Simulation summary

[PBEsol ΔSCF on r2SCAN+rVV10 geometries] HfO2 (amorphous, 6.7 surface OH per nm²), surface Hf atom (bonded to 6 O, and to F of the adsorbate; 3.1 Å below the adsorbate-free surface's top heavy atom) beside intact adsorbed MoF6, surface coverage 0.84 nm⁻² (remark: its lab check passed, but had no case like this; one small patch, and a learned potential made the glass; partly dissociated, with a bond stretched by over 18%; a bond of the surface opens; less sure for a transition metal in a compound): ΔBE(Hf 4f7/2) vs. the substrate peak = 0.65 eV